Sr3Hg2Sb4 (C2/m, No. 12) by r2SCAN+rVV10 → Fermi-level density of states g(EF) in the presence of SOC 0.14 per eV per atom